| formula | case | functional | remark | result |
|---|---|---|---|---|
| amorphous In-Ga-Zn oxide (In:Ga:Zn = 1:4:1) | O atom (of a hydroxyl; neighbours Ga at 1.97 Å (which has 5 O), Ga at 2.03 Å (5 O); H at 0.976 Å; 0.98 Å from the defect) at interstitial H (charge +1; as a hydroxyl; nearest metals Ga at 2.5 Å, Ga at 2.5 Å, Ga at 2.7 Å, Ga at 2.7 Å and Ga at 2.8 Å) | r²SCAN | not checked against measurements; a learned potential made the glass; without the cell's charged background, about 0.2 eV higher per unit of positive charge; with the core hole its sign may differ | O 1s binding energy shift in the initial-state approximation, relative to the O mean in the pristine film 0.95 eV; defect-induced initial-state shift in the O 1s binding energy of the same atom 1.72 eV |
| Si-I | interstitial O neighboring a substitutional N dopant (O_i–N_Si), ground-state configuration in each charge state | DD-r2SCAN | - | minimum principal component of the elastic dipole tensor for q = 0 (positive = expansive) -15.0 eV; second-largest principal component of the elastic dipole tensor for charge state 0 (positive if the defect expands the lattice) -5.2 eV; largest eigenvalue of the defect force-dipole tensor at charge 0 (positive when the defect expands the lattice) 7.1 eV |
| Al2SiO5 glass | reaction Si-O + HF → Si-F + H-O of one molecule with one Si-O bond, at one 1.7 Å bond picked as typical, with the attacked Si bonded to 4 O, and the leaving O to 2 Si and 1 Al at angles of 92° and 139° to the bond, at the transition state | r2SCAN+rVV10 | a learned potential made the glass; other bonds change too | imag. freq. (rest of host fixed) 553 cm^-1; Si–O distance for the scissile bond (attacked to departing atom) 1.86 Å; distance between the attacked Si and the F of the molecule 1.93 Å; distance between the F of the molecule and the transferred H 1.16 Å; leaving O–transferred H separation 1.22 Å |
| cyclo-CCCHCHCH_ads at the Ni/Si-terminated NiSi(111) surface | - | rev-vdW-DF2 | this method missed its lab check | formation energy with CH4(g) and H2(g) as reference states 5.33 eV |